## NpCo$_2$ (Fd-3m)
r2SCAN meta-GGA results
heat of formation: 0.2 eV/atom